Computed values

bare β-Si3N4(0001), surface N atom (bonded to 2 Si, and to Al of the adsorbate; 0.4 Å below the adsorbate-free surface's top heavy atom; one of 3 alike) beside reacted AlEt3 (split into Al (on N) and 3 × C2H5 (on Si)), coverage 0.67 per nm² by r2SCAN ΔSCF on r2SCAN+rVV10 geometries (remark: its lab check passed, but had no case like this; the surface is metastable, as it has a lower form; other products may be lower) => N 1s binding energy (referenced to the vacuum level of the adsorbate-free surface, calibrated to one measured line) 402.42 eV, binding energy offset of the nitrogen 1s photoemission peak from the substrate's own peak -0.22 eV, N 1s core-level shift excluding final-state screening, relative to the same line of the substrate -0.13 eV, final-state relaxation term in BE(N 1s) − BE(substrate N 1s) -0.09 eV
HfO$_{2}$(001) (monoclinic, clean surface), N atom (bonded to H and 2 C, and to Hf of the surface) of intact adsorbed HNMe2, adsorbate coverage of 0.95 per nm² by r2SCAN ΔSCF on r2SCAN+rVV10 geometries (remark: its lab check passed, but had no case like this; the surface is metastable, as it has a lower form) => N 1s binding energy (referenced to the vacuum level of the adsorbate-free surface, calibrated to one measured line) 405.86 eV